Simulation summary

We ran HISS on interstitial Si near the interface of SiO2 on Si(001) (model 3) (5.4 Å into the Si from interface 1, bonded to 4 Si at charge +2, bonded to 4 Si at charge -1) (remark: one site in one model; the defect moves or rebonds away from this site; its depth differs with its charge; the same calculation in HSE06 missed its lab check) and found that its thermodynamic charge-state transition energy (+2/0) from the top of the silicon valence band is 0.70 eV.
When a Si vacancy near the interface of Si4O5N2 on Si(001) (1.0 Å into the Si from interface 1) is calculated with TASK (remark: one site in one model; one charge is only metastable; its rebonding leaves an atom further out short of a bond; the same calculation in HSE06 missed its lab check), the thermodynamic charge-state transition energy (+2/+1) from the top of the silicon valence band is -0.50 eV.